r2SCAN+SOC predicts that the TiW2 (100) surface (space group I4/mmm, tetragonal) (11.0 Å thick layer) has a surface energy per unit area of 3.33 J/m2.
mBJ predicts that wurtzite gallium(III) nitride (space group P6_3mc, hexagonal) has a median energy of optical transitions of 9.218 eV.
LDA gives the (110) facet of lithium zinc germanate (Li2ZnGeO4) (space group Pmn2_1, orthorhombic) (8.2 Å thick layer) (remark: doubtful: it includes the strain energy of another functional's geometry) a surface energy per unit area of 0.86 J/m2.
HISS gives the (11-20) facet of titanium monoselenide (TiSe) (space group P-6m2, hexagonal) (11.8 Å thick layer) a WF of 3.69 eV.
WC gives the W2Pt4Ni3 (001) surface (space group C2/m, monoclinic) (15.1 Å thick layer) a WF of 4.68 eV.
PET-OMat-S (machine-learned potential) gives a neutral Cr-site vacancy (V(Cr)) in NbMoCr4 (space group F-43m, cubic) (supercell size: 24 atoms, reference: pure elements) a ΔEf of 2.07 eV.
HSE06 predicts that a neutral Ga-on-Al antisite (next to 3 P and 1 Sb) in Ga3Al2P2Sb3 (space group Cm) (30-atom cell) has a computed largest eigenvalue gap in the neighborhood of the Fermi level of 1.129 eV and a computed energy of the lowest unoccupied state relative to the highest occupied state of 1.129 eV.
r2SCAN+rVV10 gives Cd incorporated on the Cu sublattice (Cd(Cu)) (next to 8 Al and 4 Pt) in Pt3Cu2Al3 (space group P4mm, tetragonal) (on 1 of 8 sublattice sites) an electronic density of states near the Fermi level (within about 0.4 eV) of 0.352 states/eV per atom.
optB88-vdW gives CaMg6Zn6 (space group P6/mmm, hexagonal) an electronic density of states near the Fermi level (within about 0.4 eV) of 0.305 states/eV per atom.
HSE06 gives Zr substituting for Sc in ScIn2AlN4 (space group Amm2) (1 in 4) a computed largest eigenvalue gap in the neighborhood of the Fermi level of 2.144 eV and a computed energy of the lowest unoccupied state relative to the highest occupied state of 0.000 eV.
GGA-PBEsol gives Br substituting for F (2-fold site) in SrYF5 (space group C2/c) (1 in 20) a substitution energy E_sub of 3.70 eV.
r²SCAN gives Pt incorporated on the Ru sublattice (Pt(Ru)) in RuNi3Al4 (space group Cmmm, orthorhombic) (on 1 of 4 sublattice sites) an electronic density of states near the Fermi level (within about 0.4 eV) of 0.445 states/eV per atom.